Computed values

PBE0-D3(BJ)//ωB97X-D3(BJ) run on electron-impact fragmentation of TaHCl₂ gas into the cation TaHCl⁺ and the atomic anion Cl⁻ (remark: not checked against measurements) finished: thermochemical threshold energy at 0 K = 9.20 eV
HSE06 on r2SCAN geometries run on amorphous InGaZnO4, O atom (bonded to 1 Ga and 3 Zn; 3.43 Å from the defect) at interstitial H (charge -1; as H on metal; nearest metals Zn at 1.8 Å, In at 1.8 Å, In at 2.6 Å, In at 3.2 Å and Ga at 3.3 Å) (remark: such values missed their lab check; a learned potential made the glass; usually not the lowest form at this charge; includes a lasting rearrangement of the glass) finished: quadrupole coupling C_Q of ¹⁷O = -3.44 MHz